Simulation summary

When a neutral yttrium vacancy defect (VY) in YFe3Ni2 (P6/mmm) (cell size N_atoms = 36) is calculated with DFT (r2SCAN), the electronic density of states near the Fermi level (within about 0.4 eV) is 0.788 states/eV per atom, the spin polarisation near the Fermi level is -64.30 %, the total spin moment per cell is 53.92 Bohr magnetons and the maximum local spin moment is 2.929 Bohr magnetons.

We ran r2SCAN+rVV10 on a ruthenium atom occupying a cobalt lattice site (RuCo) (9-fold site) in ZrCoZn (P31m) (1 out of 9) and found that its electronic density of states near the Fermi level (within about 0.4 eV) is 0.811 states/eV per atom.

When a tantalum atom occupying a hafnium lattice site (TaHf) in HfRu3C (Pm-3m) (1 out of 8) is calculated with r2SCAN+SOC, the electronic density of states near the Fermi level (within about 0.4 eV) is 0.302 states/eV per atom.

We ran hybrid DFT (HSE06) on a hafnium atom occupying a calcium lattice site (HfCa) (11-fold site) in Ca2CuGe2 (C2/m) (1 out of 12) and found that its electronic density of states near the Fermi level (within about 0.4 eV) is 0.211 states/eV per atom.

We ran optPBE-vdW on BiCo2F9 (P321) (remark: not the ground state) and found that its electronic density of states near the Fermi level (within about 0.4 eV) is 0.688 states/eV per atom, its spin polarisation near the Fermi level is -55.08 % and its maximum local spin moment is 2.998 Bohr magnetons.

When a hafnium atom occupying a zirconium lattice site (HfZr) (8-fold site) in Zr5Pb3 (P63/mcm) (1 out of 20) is calculated with r2SCAN+SOC, the electronic density of states near the Fermi level (within about 0.4 eV) is 0.650 states/eV per atom.

We ran HSE12s on Pb2TiNbO6 (P4/mmm) and found that its electronic density of states near the Fermi level (within about 0.4 eV) is 0.229 states/eV per atom.

When ZrPt6Zn5 (Cmmm) is calculated with hybrid DFT (HSE06), the electronic density of states near the Fermi level (within about 0.4 eV) is 0.199 states/eV per atom.

We ran DFT (LDA) on a neutral native gallium interstitial (Ga_i) in Y3TiGa12 (P4/mmm) (cell size N_atoms = 32) and found that its electronic density of states near the Fermi level (within about 0.4 eV) is 0.405 states/eV per atom.

We ran DFT-PBEsol on CaIn2Ge2 (P-3m1) and found that its electronic density of states near the Fermi level (within about 0.4 eV) is 0.159 states/eV per atom.

We ran DFT (LDA) on a cobalt atom occupying a nickel lattice site (CoNi) (5-fold site) in ScNi2Ge3 (Fmmm) (1 out of 8) and found that its electronic density of states near the Fermi level (within about 0.4 eV) is 0.549 states/eV per atom.

We ran DFT (r2SCAN) on Mn substituting for Sc (15-fold site) in Sc2CuGe2 (C2/m) (1 in 12) and found that its electronic density of states near the Fermi level (within about 0.4 eV) is 0.456 states/eV per atom, its spin polarisation near the Fermi level is -1.84 %, its total spin moment per cell is 1.623 Bohr magnetons and its maximum local spin moment is 4.088 Bohr magnetons.